Computed values

[r2SCAN with HSE06 band edges] AuSn on GaN(000-1) (remark: this method failed its lab check): Ec − EF at the interface = 1.30 eV, EF − Ev at the interface = 1.86 eV
[r2SCAN with HSE06 band edges] ScPd on AlGaN2(0001) (remark: this method failed its lab check): Ec − EF at the interface = 2.27 eV, EF − Ev at the interface = 1.91 eV